Relaxed structures from a DFT study of these cases:
- C on O's site with added H near the interface of amorphous SiO2 on β-Ga2O3(-201)
- C on O's site near the interface of amorphous SiO2 on β-Ga2O3(-201)

They can include metastable forms and reference structures, such as a clean host or a free molecule. Learned potentials proposed many of the starting structures, and made any amorphous part.

A periodic cell (CGa60HO155Si33, charge +2, net moment 1 μB), relaxed in HSE06:
250
Lattice="10.5862 0 0 0.3246 10.5813 0 0 0 27.0751" pbc="T T T"
Ga 8.008 0.588 0.335
Ga 4.125 6.809 0.284
Ga 10.275 2.901 0.611
Ga 1.772 4.759 0.662
O 9.781 1.126 0.824
O 3.52 5.158 0.855
O 5.834 7.164 0.909
O 8.063 9.396 0.878
O 9.002 6.554 1.04
O 1.426 3.04 1.129
O 2.069 0.333 1.207
O 10.787 8.888 1.244
Ga 6.396 8.831 1.276
O 6.958 1.626 1.393
O 3.062 7.984 1.363
O 4.119 2.375 1.473
O 6.303 4.477 1.457
O 5.153 10.099 1.507
O 9.089 3.864 1.566
O 0.854 5.965 1.682
Ga 0.16 0.088 2.236
Ga 4.567 4.081 2.197
Ga 9.055 8.45 2.235
Ga 5.328 1.206 2.297
Ga 7.453 3.229 2.253
Ga 6.592 6.103 2.326
Ga 2.479 2.094 2.394
Ga 1.501 7.541 2.383
Ga 3.536 9.602 2.37
Ga 9.707 5.465 2.51
O 7.213 8.007 2.957
O 9.538 10.054 3.224
O 0.79 1.52 3.301
O 1.736 9.293 3.294
O 3.48 0.732 3.444
O 5.791 2.866 3.431
O 2.995 3.666 3.414
O 7.976 5.341 3.438
O 5.095 5.666 3.394
O 10.061 7.29 3.4
O 6.355 0.111 3.634
O 8.523 2.293 3.637
O 10.716 4.393 3.741
O 4.531 8.549 3.679
O 2.314 6.543 3.791
Ga 8.039 0.606 4.095
Ga 10.223 2.689 4.146
Ga 1.849 4.817 4.202
Ga 4.048 6.873 4.217
Ga 6.204 9.04 4.213
Ga 5.621 3.066 5.223
Ga 1.605 9.369 5.158
Ga 3.439 0.918 5.272
Ga 7.8 5.218 5.267
Ga 9.976 7.292 5.251
O 5.102 1.407 5.871
O 7.297 3.554 5.856
O 9.48 5.645 5.9
O 1.049 7.764 5.879
O 3.235 9.834 5.87
O 0.449 10.574 5.931
O 7.934 0.695 5.992
O 10.105 2.792 6.044
O 6.624 6.427 6.003
O 8.772 8.481 5.987
O 2.307 2.119 6.11
O 4.489 4.204 6.142
O 1.694 4.896 6.091
O 3.874 7.006 6.079
O 6.046 9.157 6.058
Ga 9.448 10.022 6.898
Ga 6.13 0.325 7.049
Ga 0.723 1.528 6.97
Ga 8.353 2.441 7.025
Ga 5.089 5.81 7.035
Ga 2.108 6.622 7.047
Ga 2.891 3.671 7.116
Ga 10.513 4.543 7.101
Ga 7.242 7.918 7.08
Ga 4.292 8.789 7.078
O 9.604 1.105 7.99
O 6.803 1.857 8.055
O 3.272 5.396 8.125
O 0.552 6.091 8.142
O 5.47 7.547 8.077
O 2.765 8.131 8.103
O 7.63 9.678 8.058
O 4.866 10.363 8.116
O 1.08 3.309 8.161
O 8.95 3.945 8.154
O 6.136 4.801 8.281
O 8.28 6.843 8.306
O 10.43 9.004 8.27
O 1.667 0.491 8.361
O 3.911 2.643 8.446
Ga 5.64 3.105 8.668
Ga 9.964 7.306 8.827
Ga 1.617 9.305 8.768
Ga 7.815 5.177 8.911
Ga 3.382 0.948 8.962
Ga 10.071 0.576 9.669
Ga 5.266 7.617 9.93
Ga 7.402 9.827 9.9
H 7.817 2.297 10.047
Ga 0.827 3.432 10.017
Ga 3.085 5.495 9.966
O 6.963 8.105 10.4
O 4.79 5.913 10.489
O 1.056 9.721 10.52
O 9.043 10.329 10.537
O 6.121 3.308 10.572
O 2.531 3.869 10.632
O 0.331 1.808 10.678
O 9.827 7.354 10.703
O 4.126 8.819 10.692
O 3.118 1.123 10.796
O 7.649 5.329 10.796
O 1.991 6.793 10.77
O 5.924 0.233 10.915
C 7.303 2.698 10.92
O 10.266 4.558 11.002
Ga 7.937 7.065 11.616
Ga 0.443 6.17 11.693
Ga 10.134 9.155 11.668
Ga 2.73 8.227 11.834
Ga 1.414 0.681 11.918
Ga 5.736 4.99 11.883
Ga 4.591 10.375 11.903
Ga 3.411 2.748 12.027
Ga 8.629 4.15 12.081
Ga 6.451 1.506 12.245
O 8.59 8.611 12.534
O 2.853 9.922 12.615
O 10.358 0.105 12.727
O 4.709 1.581 12.748
O 6.323 6.555 12.656
O 4.182 4.343 12.76
O 0.707 7.899 12.826
O 1.861 2.26 12.983
O 1.398 5.134 12.989
O 8.94 5.946 13.005
O 3.639 7.177 13.075
O 9.601 2.96 13.29
O 6.923 3.887 13.277
O 5.607 9.371 13.254
O 7.505 0.627 13.532
Ga 9.25 1.187 13.604
Ga 3.077 5.568 13.623
Ga 7.388 9.403 13.623
Ga 0.742 3.544 13.688
Ga 5.326 7.625 13.818
Si 8.411 6.601 14.474
Si 0.558 7.932 14.471
O 7.322 7.819 14.615
Si 6.97 3.984 14.921
O 9.748 7.343 15.034
O 0.88 9.426 14.979
O 1.609 6.863 15.054
O 7.85 5.305 15.29
O 0.649 4.209 15.387
O 9.356 0.615 15.53
O 7.622 2.6 15.522
O 4.767 7.246 15.49
O 5.483 4.083 15.568
O 3.072 5.133 15.599
Si 1.424 5.494 15.928
Si 0.563 10.504 16.129
O 1.226 1.178 16.322
Si 8.1 1.356 16.43
O 3.258 2.829 16.459
Si 4.145 4.165 16.451
Si 4.836 8.086 16.826
O 6.933 0.345 16.875
O 3.904 9.438 16.859
O 6.377 8.526 17.14
Si 2.163 2.053 17.357
O 0.885 5.914 17.354
O 0.428 9.654 17.459
O 8.944 1.779 17.708
O 4.392 4.684 17.953
Si 6.77 9.814 18.019
O 4.245 7.247 18.089
O 8.081 4.156 18.199
O 3.071 1.119 18.272
O 1.304 2.996 18.344
Si 3.819 10.162 18.322
O 9.118 6.439 18.718
O 6.449 6.135 18.811
Si 10.735 6.293 18.756
O 5.383 10.17 18.826
Si 8.466 2.759 18.901
Si 4.843 5.976 18.868
Si 0.967 9.259 18.952
O 8.006 9.543 19.024
Si 7.874 5.479 19.12
O 2.552 9.512 19.122
O 0.742 7.697 19.223
O 7.107 2.175 19.553
Si 0.64 3.495 19.755
O 0.549 5.105 19.75
O 9.738 2.868 19.874
O 10.534 10.126 19.866
Si 8.991 9.799 20.3
O 4.292 5.928 20.375
O 7.87 4.978 20.649
O 8.063 0.433 21.145
Si 6.929 1.562 21.058
O 1.444 3.098 21.064
O 5.457 0.935 21.242
O 9.116 8.539 21.302
O 3.313 10.314 21.718
Si 7.285 4.359 22.036
Si 4.389 5.612 21.981
O 7.317 2.743 22.075
Si 4.139 0.835 22.173
O 5.727 4.734 22.188
O 3.536 2.31 22.255
Si 2.341 3.363 22.38
O 3.033 4.82 22.387
O 0.906 8.801 22.522
Si 9.851 8.642 22.755
Si 2.175 9.796 22.816
O 4.533 6.907 22.939
O 8.267 4.92 23.173
O 1.197 0.597 23.306
O 9.291 9.983 23.483
O 9.364 7.326 23.558
O 4.623 0.47 23.665
O 1.433 3.119 23.722
O 3.083 9.207 24.01
Si 8.289 6.229 24.119
O 6.766 6.69 24.231
Si 0.897 1.736 24.382
Si 5.244 7.182 24.4
Si 4.416 9.903 24.648
O 9.904 1.604 24.709
O 5.51 8.752 24.754
Si 8.995 0.237 24.86
O 7.672 0.706 25.627
O 8.726 5.809 25.599
O 4.317 6.605 25.575
O 1.62 1.452 25.821
O 9.936 9.712 25.9
O 4.067 10.541 26.097
O 0.255 7.232 26.291
O 1.816 9.385 26.312
Si 2.244 0.194 26.643
O 10.723 4.636 26.694
Si 9.807 6.047 26.744
Si 0.386 8.785 26.665

A periodic cell (CGa60HO155Si33, charge +2, net moment 1 μB), relaxed in HSE06:
250
Lattice="10.5862 0 0 0.3246 10.5813 0 0 0 27.0751" pbc="T T T"
Ga 8.006 0.595 0.341
Ga 4.124 6.816 0.287
Ga 10.272 2.905 0.63
Ga 1.77 4.767 0.672
O 9.781 1.128 0.827
O 3.519 5.165 0.858
O 5.833 7.17 0.912
O 8.062 9.403 0.887
O 8.991 6.548 1.044
O 1.429 3.041 1.121
O 2.074 0.331 1.202
Ga 6.394 8.837 1.29
O 10.779 8.892 1.252
O 6.958 1.635 1.398
O 3.06 7.993 1.365
O 4.125 2.384 1.479
O 6.303 4.483 1.475
O 5.154 10.106 1.515
O 9.086 3.866 1.586
O 0.851 5.973 1.692
Ga 0.157 0.09 2.247
Ga 4.566 4.089 2.213
Ga 5.329 1.214 2.306
Ga 7.45 3.231 2.274
Ga 6.589 6.112 2.337
Ga 9.049 8.464 2.252
Ga 2.481 2.098 2.389
Ga 1.505 7.547 2.394
Ga 3.534 9.608 2.377
Ga 9.704 5.472 2.52
O 7.206 8.018 2.969
O 9.534 10.062 3.241
O 0.789 1.529 3.296
O 1.728 9.303 3.304
O 3.476 0.737 3.441
O 2.989 3.673 3.409
O 5.097 5.679 3.41
O 10.05 7.295 3.408
O 5.791 2.871 3.45
O 7.973 5.354 3.456
O 6.358 0.122 3.639
O 8.527 2.296 3.655
O 4.529 8.556 3.686
O 10.712 4.404 3.753
O 2.327 6.546 3.789
Ga 8.038 0.613 4.124
Ga 10.23 2.693 4.162
Ga 1.85 4.826 4.204
Ga 4.052 6.882 4.243
Ga 6.194 9.061 4.226
Ga 5.617 3.06 5.249
Ga 1.588 9.384 5.177
Ga 3.42 0.924 5.266
Ga 7.797 5.211 5.279
Ga 9.965 7.3 5.258
O 5.083 1.398 5.872
O 7.293 3.554 5.874
O 9.464 5.662 5.932
O 1.054 7.753 5.851
O 3.23 9.839 5.869
O 0.101 0.003 5.952
O 7.907 0.698 6.019
O 8.752 8.474 6.001
O 2.28 2.117 6.091
O 10.108 2.804 6.05
O 4.479 4.217 6.125
O 1.699 4.905 6.088
O 6.619 6.377 6.085
O 3.882 7.021 6.104
O 6.041 9.158 6.071
Ga 9.448 10.017 6.946
Ga 0.715 1.521 7.019
Ga 8.322 2.437 7.041
Ga 6.108 0.355 7.076
Ga 2.901 3.652 7.087
Ga 10.527 4.525 7.073
Ga 5.07 5.774 7.092
Ga 2.101 6.657 7.053
Ga 7.224 7.911 7.078
Ga 4.262 8.793 7.088
O 9.565 1.153 7.991
O 7.65 9.694 8.049
O 6.733 1.904 8.095
O 1.097 3.305 8.143
O 3.29 5.408 8.09
O 5.475 7.581 8.1
O 2.736 8.171 8.141
O 8.963 3.933 8.168
O 0.564 6.048 8.155
O 10.463 8.893 8.178
O 4.899 10.339 8.169
O 1.695 0.468 8.34
O 3.876 2.611 8.426
O 6.076 4.74 8.419
O 8.222 6.847 8.398
Ga 9.96 7.258 8.813
Ga 1.528 9.355 8.838
Ga 5.561 3.059 8.948
Ga 7.794 5.13 8.89
Ga 3.368 0.918 8.957
Ga 9.508 1.195 9.832
Ga 3.093 5.585 9.9
Ga 5.238 7.819 9.913
Ga 7.66 9.803 9.869
Ga 0.926 3.448 9.986
O 9.393 10.044 10.271
O 4.752 6.12 10.45
H 7.459 2.887 10.461
O 6.927 8.275 10.51
O 0.473 1.775 10.565
C 7.848 1.879 10.569
O 2.581 3.959 10.595
O 6.838 0.951 10.727
O 2.008 6.81 10.74
O 9.789 7.262 10.704
O 1.353 9.429 10.704
O 3.219 1.132 10.816
O 7.639 5.153 10.829
O 4.196 9.025 10.785
O 5.453 3.265 10.908
O 10.333 4.547 10.995
Ga 7.961 7.095 11.593
Ga 5.63 5.041 11.695
Ga 0.515 6.185 11.654
Ga 2.659 8.372 11.737
Ga 10.264 9.149 11.654
Ga 1.43 0.742 11.891
Ga 3.548 2.854 11.889
Ga 8.8 4.299 12.127
Ga 4.442 10.447 12.163
Ga 6.342 2.016 12.415
O 8.636 8.694 12.477
O 6.356 6.501 12.603
O 10.336 0.193 12.653
O 4.679 1.537 12.845
O 4.197 4.447 12.833
O 0.665 7.862 12.845
O 2.776 10.004 12.78
O 1.946 2.333 12.877
O 1.415 5.189 12.995
O 8.931 5.995 13.003
O 3.62 7.301 13.004
O 5.669 9.408 13.17
O 9.664 3.021 13.264
O 7.011 3.625 13.259
O 7.466 0.767 13.449
Ga 7.439 9.51 13.547
Ga 9.228 1.251 13.559
Ga 3.086 5.694 13.615
Ga 0.852 3.555 13.661
Ga 5.349 7.643 13.707
Si 8.375 6.625 14.467
Si 0.527 7.896 14.479
O 7.33 7.875 14.524
Si 6.971 3.903 14.925
O 0.826 9.406 14.944
O 1.611 6.858 15.065
O 9.727 7.293 15.071
O 7.772 5.289 15.191
O 0.696 4.184 15.369
O 4.81 7.241 15.39
O 9.339 0.598 15.501
O 5.473 3.997 15.517
O 7.651 2.582 15.583
O 3.1 5.156 15.623
Si 1.453 5.473 15.93
Si 0.544 10.48 16.101
O 1.21 1.152 16.289
Si 8.113 1.303 16.449
O 3.228 2.813 16.414
Si 4.144 4.127 16.424
Si 4.857 8.034 16.759
O 3.921 9.382 16.813
O 6.936 0.292 16.859
O 6.394 8.469 17.11
Si 2.156 2.019 17.324
O 0.887 5.876 17.347
O 0.425 9.624 17.429
O 8.952 1.706 17.734
O 4.44 4.607 17.931
O 4.26 7.162 17.997
Si 6.775 9.754 18.002
O 3.09 1.074 18.201
O 8.109 4.114 18.181
O 1.306 2.945 18.334
Si 3.826 10.115 18.272
Si 10.744 6.258 18.75
O 9.127 6.403 18.707
Si 4.862 5.923 18.831
O 6.467 6.092 18.786
O 5.383 10.111 18.795
Si 8.473 2.719 18.904
Si 0.968 9.227 18.923
O 8.007 9.496 19.012
Si 7.89 5.436 19.107
O 2.556 9.478 19.075
O 0.748 7.666 19.204
O 7.101 2.16 19.549
Si 0.647 3.455 19.747
O 0.559 5.066 19.739
O 10.537 10.091 19.84
O 9.744 2.832 19.874
O 4.303 5.909 20.336
Si 8.995 9.768 20.285
O 7.885 4.933 20.634
O 8.075 0.415 21.116
Si 6.928 1.533 21.052
O 1.451 3.057 21.052
O 5.465 0.887 21.234
O 9.117 8.521 21.3
O 3.311 10.284 21.706
Si 4.395 5.592 21.95
Si 7.29 4.331 22.027
O 7.313 2.714 22.072
Si 4.138 0.804 22.16
O 3.552 2.288 22.221
O 5.733 4.715 22.152
O 3.038 4.796 22.346
Si 2.354 3.335 22.361
O 0.897 8.784 22.521
Si 9.843 8.629 22.759
Si 2.172 9.775 22.811
O 4.529 6.878 22.919
O 8.267 4.901 23.163
O 1.203 0.582 23.29
O 9.284 9.973 23.483
O 9.348 7.312 23.555
O 4.606 0.459 23.661
O 1.455 3.098 23.709
O 3.078 9.185 24.004
Si 8.281 6.208 24.117
O 6.753 6.652 24.223
Si 0.911 1.718 24.374
Si 5.236 7.162 24.385
Si 4.413 9.881 24.64
O 9.917 1.591 24.699
O 5.517 8.736 24.709
Si 8.997 0.232 24.862
O 7.679 0.712 25.629
O 8.72 5.794 25.597
O 4.309 6.614 25.571
O 1.641 1.431 25.806
O 9.933 9.707 25.901
O 4.073 10.501 26.096
O 0.239 7.23 26.296
O 1.81 9.372 26.314
Si 2.251 0.175 26.642
O 10.715 4.636 26.707
Si 0.378 8.781 26.674
Si 9.794 6.043 26.75

A periodic cell (CGa60HO155Si33, charge +1), relaxed in HSE06:
250
Lattice="10.5862 0 0 0.3246 10.5813 0 0 0 27.0751" pbc="T T T"
Ga 8.013 0.599 0.349
Ga 4.128 6.831 0.292
Ga 10.28 2.907 0.631
Ga 1.777 4.772 0.67
O 9.792 1.128 0.826
O 3.528 5.171 0.843
O 5.842 7.177 0.912
O 8.067 9.406 0.89
O 8.992 6.546 1.041
O 1.441 3.042 1.109
O 2.08 0.332 1.206
Ga 6.4 8.842 1.307
O 10.78 8.895 1.252
O 6.962 1.641 1.399
O 3.065 8.002 1.367
O 4.134 2.387 1.477
O 6.312 4.483 1.469
O 5.16 10.112 1.519
O 9.092 3.87 1.58
O 0.856 5.984 1.678
Ga 4.575 4.093 2.211
Ga 0.168 0.092 2.251
Ga 5.336 1.219 2.316
Ga 7.458 3.235 2.279
Ga 6.601 6.112 2.332
Ga 9.056 8.471 2.26
Ga 2.49 2.103 2.389
Ga 1.512 7.549 2.4
Ga 3.545 9.611 2.389
Ga 9.712 5.476 2.52
O 7.218 8.018 2.97
O 9.544 10.068 3.241
O 0.8 1.537 3.289
O 1.737 9.308 3.305
O 3.491 0.743 3.444
O 2.997 3.68 3.397
O 5.105 5.682 3.397
O 10.062 7.297 3.403
O 5.8 2.873 3.451
O 7.98 5.351 3.452
O 6.374 0.116 3.633
O 8.542 2.294 3.645
O 0.145 4.402 3.735
O 4.548 8.551 3.679
O 2.346 6.539 3.773
Ga 8.048 0.617 4.133
Ga 10.241 2.697 4.165
Ga 1.863 4.826 4.214
Ga 4.066 6.88 4.25
Ga 6.208 9.06 4.239
Ga 1.598 9.391 5.185
Ga 3.441 0.924 5.276
Ga 5.629 3.064 5.256
Ga 7.807 5.219 5.282
Ga 9.977 7.307 5.261
O 1.076 7.747 5.827
O 0.109 0.015 5.942
O 5.109 1.396 5.87
O 7.31 3.555 5.861
O 9.484 5.658 5.909
O 3.248 9.837 5.859
O 7.918 0.706 6.017
O 10.124 2.811 6.045
O 8.754 8.483 5.977
O 2.3 2.124 6.084
O 4.486 4.225 6.111
O 1.714 4.907 6.087
O 6.626 6.386 6.074
O 3.894 7.018 6.102
O 6.046 9.157 6.074
Ga 9.451 10.018 6.946
Ga 0.731 1.531 7.017
Ga 8.329 2.448 7.047
Ga 6.123 0.363 7.102
Ga 2.923 3.653 7.1
Ga 10.54 4.534 7.078
Ga 5.085 5.772 7.102
Ga 2.113 6.659 7.06
Ga 7.235 7.918 7.087
Ga 4.276 8.794 7.095
O 9.569 1.163 7.977
O 7.66 9.69 8.042
O 6.767 1.904 8.116
O 1.116 3.306 8.132
O 3.305 5.405 8.094
O 0.572 6.062 8.138
O 5.481 7.57 8.1
O 2.747 8.177 8.124
O 10.498 8.879 8.124
O 8.974 3.943 8.156
O 4.904 10.345 8.161
O 1.711 0.471 8.325
O 3.917 2.606 8.419
O 6.101 4.723 8.399
O 8.25 6.841 8.364
Ga 9.973 7.273 8.823
Ga 1.542 9.358 8.832
Ga 7.806 5.14 8.897
Ga 3.379 0.926 8.969
Ga 5.598 3.049 8.994
Ga 9.502 1.165 9.806
Ga 3.13 5.56 9.917
Ga 5.258 7.788 9.928
Ga 7.65 9.824 9.886
Ga 0.934 3.448 9.981
O 9.427 9.986 10.19
O 0.471 1.776 10.548
H 7.699 2.746 10.507
O 4.79 6.084 10.454
O 6.955 8.244 10.458
O 2.6 3.932 10.583
O 2.048 6.804 10.729
O 9.809 7.279 10.703
O 1.379 9.406 10.685
O 6.837 0.846 10.779
O 3.217 1.125 10.816
O 7.648 5.179 10.817
O 4.228 9.016 10.784
C 7.986 1.777 10.915
O 5.497 3.264 10.911
O 10.351 4.607 10.905
Ga 0.55 6.199 11.639
Ga 7.952 7.142 11.621
Ga 10.274 9.14 11.637
Ga 2.688 8.373 11.731
Ga 5.653 5.017 11.751
Ga 1.433 0.731 11.903
Ga 3.534 2.848 11.918
Ga 8.83 4.389 12.076
Ga 4.473 10.448 12.175
Ga 6.35 2.02 12.417
O 8.618 8.745 12.454
O 10.32 0.197 12.601
O 6.353 6.522 12.603
Ga 8.995 1.413 12.68
O 4.668 1.553 12.842
O 4.173 4.451 12.834
O 0.667 7.855 12.837
O 2.795 9.998 12.771
O 1.926 2.33 12.877
O 1.406 5.166 12.979
O 8.919 6.041 13
O 3.627 7.297 13.005
O 9.644 3.106 13.152
O 5.693 9.413 13.182
O 6.933 3.665 13.291
O 7.446 0.788 13.533
Ga 3.064 5.701 13.628
Ga 7.475 9.556 13.607
Ga 0.809 3.535 13.666
Ga 5.358 7.66 13.717
Si 8.371 6.623 14.489
Si 0.529 7.894 14.476
O 7.344 7.888 14.535
O 0.838 9.391 14.934
Si 6.96 3.884 14.953
O 1.615 6.832 15.039
O 9.739 7.271 15.079
O 7.758 5.291 15.203
O 0.669 4.183 15.367
O 4.801 7.253 15.393
O 7.654 2.586 15.621
O 5.458 3.982 15.566
O 3.083 5.133 15.646
O 9.223 0.364 15.677
Si 1.437 5.463 15.93
Si 0.459 10.43 16.114
O 1.118 1.13 16.308
Si 8.088 1.256 16.442
O 3.18 2.785 16.44
Si 4.115 4.089 16.447
Si 4.835 8.034 16.769
O 3.889 9.371 16.841
O 6.819 0.357 16.908
O 6.362 8.484 17.137
Si 2.081 1.982 17.321
O 0.867 5.89 17.344
O 0.522 9.511 17.424
O 8.883 1.693 17.764
O 4.404 4.577 17.959
O 4.233 7.136 17.988
Si 6.726 9.788 18.014
O 3.002 1.04 18.221
O 8.088 4.129 18.191
O 1.254 2.926 18.342
Si 3.788 10.096 18.303
O 9.106 6.419 18.708
Si 4.839 5.906 18.825
O 6.442 6.091 18.787
Si 10.723 6.25 18.751
O 5.338 10.111 18.836
Si 8.423 2.721 18.901
Si 0.984 9.179 18.936
O 7.971 9.519 19.017
Si 7.87 5.449 19.108
O 2.569 9.422 19.148
O 0.746 7.627 19.27
O 7.043 2.209 19.582
Si 0.593 3.436 19.745
O 0.516 5.046 19.732
O 10.534 10.072 19.812
O 9.688 2.83 19.891
O 4.292 5.906 20.339
Si 8.989 9.788 20.261
O 7.864 4.963 20.644
O 8.104 0.454 21.095
Si 6.933 1.549 21.068
O 1.394 3.062 21.066
O 5.491 0.863 21.29
O 9.093 8.552 21.299
O 3.316 10.281 21.717
Si 4.384 5.589 21.945
Si 7.282 4.342 22.03
O 7.314 2.725 22.1
Si 4.131 0.816 22.162
O 3.542 2.299 22.15
O 5.721 4.714 22.169
Si 2.339 3.337 22.34
O 3.024 4.797 22.343
O 0.886 8.794 22.517
Si 9.828 8.652 22.749
Si 2.164 9.778 22.807
O 4.518 6.877 22.916
O 8.261 4.918 23.165
O 1.193 0.587 23.281
O 9.283 9.998 23.484
O 9.333 7.338 23.554
O 4.536 0.522 23.695
O 1.479 3.092 23.715
O 3.059 9.19 24.011
Si 8.277 6.224 24.115
O 6.747 6.662 24.235
Si 0.927 1.717 24.377
Si 5.232 7.185 24.369
O 5.524 8.767 24.638
Si 4.397 9.892 24.635
O 9.936 1.598 24.721
Si 9.004 0.244 24.868
O 7.688 0.728 25.636
O 8.724 5.804 25.592
O 4.309 6.668 25.572
O 1.672 1.419 25.799
O 9.929 9.707 25.9
O 4.081 10.462 26.117
O 0.238 7.233 26.293
O 1.805 9.371 26.318
Si 2.26 0.164 26.65
O 10.72 4.639 26.702
Si 9.796 6.043 26.749
Si 0.373 8.782 26.676
